DFT results

Compound	Symmetry	Case	Functional	(+1/0) thermodynamic transition level above the valence band edge [eV]	(+1/0) thermodynamic transition level below the conduction band edge [eV]	(0/-1) thermodynamic transition level above the valence band edge [eV]	(0/-1) thermodynamic transition level below the conduction band edge [eV]
ordered Hf$_{0.75}$Zr$_{0.25}$O$_2$	#2	aluminum substituting for zirconium	DD-RSH-CAM	1.64	4.94	1.88	4.70